{"compound": "Ni5Zn2B2", "space_group": "Cmce", "method": "DFT (r2SCAN)", "electric field gradient V_zz at Zn [×10²¹ V/m²]": -4.54, "EFG asymmetry parameter η at the Zn site": 0.59, "magnitude of the Zn quadrupole coupling constant [MHz]": 13.4, "highest zero-field quadrupole resonance frequency of the Zn nuclei [MHz]": 3.79, "electric field gradient V_zz at B [×10²¹ V/m²]": 0.08, "EFG asymmetry parameter η at the B site": 0.67}
{"compound": "CaScNi2Ge2", "space_group": "P-3m1", "method": "DFT (r2SCAN)", "electric field gradient V_zz at Ge [×10²¹ V/m²]": 12.7, "EFG asymmetry parameter η at the Ge site": 0.00, "magnitude of the Ge quadrupole coupling constant [MHz]": 60.4, "highest zero-field quadrupole resonance frequency of the Ge nuclei [MHz]": 10.1}
{"compound": "Th6IrCl15", "space_group": "Im-3m", "method": "r2SCAN+rVV10", "electric field gradient V_zz at Th [×10²¹ V/m²]": -19.7, "EFG asymmetry parameter η at the Th site": 0.00, "magnitude of the Th quadrupole coupling constant [MHz]": 1482, "highest zero-field quadrupole resonance frequency of the Th nuclei [MHz]": 444, "electric field gradient V_zz at Ir [×10²¹ V/m²]": 0.00}
{"compound": "Nb3Ir4Ga", "space_group": "P4/mmm", "method": "DFT (r2SCAN)", "electric field gradient V_zz at Ga [×10²¹ V/m²]": -2.00, "EFG asymmetry parameter η at the Ga site": 0.00, "magnitude of the Ga quadrupole coupling constant [MHz]": 8.29, "highest zero-field quadrupole resonance frequency of the Ga nuclei [MHz]": 4.14}